DFT results

Calculations on an atomically thin sheet of monoclinic TiHfSe3Te (Pm, monoclinic) (1L nanosheet) with HISS (remark: doubtful) yield a computed Eg of 0.46 eV.
Calculations on the (1 0 0) facet of tetragonal PtRh3 (I4/mmm, tetragonal) (film 7.6 angstroms in thickness) with vdW-DF-C09 yield a computed Eg of 0.00 eV.